First-principles data

Q: What does ωB97M-V/SMD//B3LYP-D4 give for the second transition state in the aqueous cleavage of the Si-N bond of Si(NH2)3-NHSi(NH2)3 (a cluster model of silicon nitride) by H3PO4 (3 further explicit waters, etchant at 1 mol/L, associative path; at this point: H transfer)?
A: The bond order (Wiberg) of the Si–N linkage to the departing fragment is 0.57, the net atomic charge of the silicon centre from intrinsic atomic orbitals is 1.71 e and the IAO charge on the leaving N is -1.07 e.

Q: What does ωB97M-V/SMD//B3LYP-D4 give for the third transition state in the aqueous cleavage of the Si-N bond of Si(OH)2-NH in the ring Si(OH)2NH(SiH2NH)2 (a cluster model of silicon nitride) by acid hydrolysis with H3O⁺ (3 further explicit waters, etchant at 1 mol/L, associative path; at this point: Si-N breaks)?
A: The bond order (Wiberg) of the Si–N linkage to the departing fragment is 0.25, the net atomic charge of the silicon centre from intrinsic atomic orbitals is 1.83 e and the IAO charge on the leaving N is -0.97 e.

Q: What does ωB97M-V/SMD//B3LYP-D4 give for the second transition state in the aqueous cleavage of the Si-N bond of Si(NH2)2F-NH2 (a cluster model of silicon nitride) by water (3 further explicit waters, in pure water, associative path; at this point: 3 H transfers)?
A: The bond order (Wiberg) of the Si–N linkage to the departing fragment is 0.68, the net atomic charge of the silicon centre from intrinsic atomic orbitals is 1.79 e and the IAO charge on the leaving N is -0.99 e.

Task: estimate the ωB97M-V/SMD//B3LYP-D4 result for the second transition state in the aqueous cleavage of the Si-N bond of Si(OSiH3)2(OH)-NHSiH3 (a cluster model of silicon oxynitride) by water (3 further explicit waters, in pure water, associative path; at this point: H transfer).
Answer: bond order (Wiberg) of the Si–N linkage to the departing fragment 0.76, net atomic charge of the silicon centre from intrinsic atomic orbitals 1.82 e and IAO charge on the leaving N -1.18 e

Task: estimate the ωB97M-V/SMD//B3LYP-D4 result for the transition state in the aqueous cleavage of the Si-N bond of Si(CH3)3-NHSiH3 (a cluster model of SiCN) by water (helped by H3PO4) (3 further explicit waters, etchant at 1 mol/L, direct path with no adduct; at this point: Si-O forms, Si-N breaks and H transfer).
Answer: bond order (Wiberg) of the Si–N linkage to the departing fragment 0.12, net atomic charge of the silicon centre from intrinsic atomic orbitals 1.52 e, IAO charge on the leaving N -0.99 e and Si-O Wiberg bond order (forming bond) 0.50

Q: What does ωB97M-V/SMD//B3LYP-D4 give for the fifth transition state in the aqueous cleavage of the Si-N bond of Si(NH2)2F-N(SiH3)2 (a cluster model of silicon nitride) by water (3 further explicit waters, in pure water, associative path; at this point: H transfer)?
A: The bond order (Wiberg) of the Si–N linkage to the departing fragment is 0.48, the net atomic charge of the silicon centre from intrinsic atomic orbitals is 1.79 e and the IAO charge on the leaving N is -1.16 e.

Q: What does ωB97M-V/SMD//B3LYP-D4 give for the fifth transition state in the aqueous cleavage of the Si-N bond of Si(NH2)2F-NHSiH3 (a cluster model of silicon nitride) by HF2⁻ (3 further explicit waters, etchant at 1 mol/L, associative path; at this point: Si-N breaks)?
A: The bond order (Wiberg) of the Si–N linkage to the departing fragment is 0.18, the net atomic charge of the silicon centre from intrinsic atomic orbitals is 1.88 e and the IAO charge on the leaving N is -0.97 e.

Task: estimate the ωB97M-V/SMD//B3LYP-D4 result for the second intermediate in the aqueous cleavage of the Si-N bond of Si(CH3)(NH2)2-NHSiH3 (a cluster model of SiCN) by HF with H3O⁺ (3 further explicit waters, etchant at 1 mol/L, its parts already together, associative path; at this point: adduct).
Answer: bond order (Wiberg) of the Si–N linkage to the departing fragment 0.71, net atomic charge of the silicon centre from intrinsic atomic orbitals 1.70 e, IAO charge on the leaving N -1.14 e and Wiberg bond index of the newly formed Si–F bond 0.44